[r²SCAN on HSE06 geometries] 4H-silicon carbide, vanadium substitutional on silicon adjacent to fluorine in an interstitial position, 4H polytype, charge -2, spin 1, on the hexagonal site of Si, about Cs symmetry, nucleus: Si with 4 C at 1.82 to 1.90 Å, 3.11 Å from the atom with the most spin, mean of 2 alike (remark: the isotropic part lacks core polarization): isotropic part of the ²⁹Si hyperfine tensor = -14.2 MHz, b(²⁹Si) (A∥ = a + 2b) = -0.64 MHz